Calculated properties

When CsRbCaCl4 in #107 is calculated with DFT-r2SCAN, the hole mass (harmonic mean over directions) is 2.981 m_e.